DFT results

Crystal	Space group	Method	Lowest zone-center optical phonon frequency (negative if imaginary) [cm-1]
NbMn	Cmmm	PBE	190.6
Sb₄SSe₂Te₃	Cm	PBE+D3(BJ)	35.50
WVSi₄	Cmmm	PET-OMAD-S (machine-learned potential)	192.4
MgZnSe2	P3m1	PET-OMAD-S (machine-learned potential)	47.36
GaAlAu	F4̄3m	PET-MAD-S 1.6 (machine-learned potential)	149.6
Ta2WMo2	C2/m	EAM (force field)	90.57
MoSi3C4	P3m1	PET-MAD-S 1.6 (machine-learned potential)	119.5
2H-PbI2	P-3m1	PBE+D3(BJ)	61.24
FeMnV₂	P4/mmm	PBEsol	179.2
NiCu2Al	F-43m	EAM (force field)	168.9
Pb₆S₅Se	C2/m	PET-OMat-S (machine-learned potential)	14.31
In₄P₂AsSb	Cm	PET-OMat-S (machine-learned potential)	37.09
PtRb₃O₂	P4₂/mnm	PBE	12.98
Ni2GeSi	Pmc21	PBEsol	126.8
Ce₂SiGe	Pmn2₁	MACE-MPA-0 (machine-learned potential)	65.11
NbTa₂Ge₃Si₃	C2	PET-OMat-S (machine-learned potential)	99.27